## bixbyite In2O3 (Ia-3), N on O's site next to W on In's site, in its lowest form at each charge
hybrid DFT (HSE06) results
remark: the pair may not be bound; an unsure charge correction; not checked against measurements
pressure coefficient of the transition level's height above the valence band (+4/+2): -32 meV/GPa
pressure coefficient of the transition level's depth below the conduction band (+4/+2): 69 meV/GPa

## rhombohedral LaAlO3 (R-3c), Ca on La's site, in its lowest form at each charge
HSEsol results
remark: rough, as the host's stress is far from linear; not checked against measurements
pressure coefficient of the transition level's height above the valence band (0/-1): 0 meV/GPa
pressure coefficient of the transition level's depth below the conduction band (0/-1): -11 meV/GPa